DFT results

Within r²SCAN+U+rVV10, ZnFeCl4 (R-3m) is found to have a formation energy from the elements of -1.3 eV/atom. NaBH4 (No. 186) was studied in DFT-r2SCAN, where its formation energy from the elements equals -0.4 eV/atom. In experiments on NaBH4 (Fm-3m), the formation enthalpy is -188.6 kJ/mol (298 K).